Simulation summary

crystal  space group  functional  near-Fermi-level density of states (DOS, window half-width ≈ 0.4 eV) [states/eV per atom]  spin polarisation in the vicinity of the Fermi level [%]  largest on-site spin moment [μ_B]
hafnium vanadium tin sulfide HfV<sub>2</sub>SnS<sub>8</sub>  P2/m  DFT (LDA)  0.566  59.01  1.072